First-principles data

| crystal | symmetry | case | functional | mean atomic volume [Å^3/atom] |
|---|---|---|---|---|
| N<sub>2</sub>WZn | P6<sub>3</sub>mc | at 20 GPa | r²SCAN | 10.0 |
| In2BAl2P5 | I-4m2 | - | MACE-MPA-0 (machine-learned potential) | 20.9 |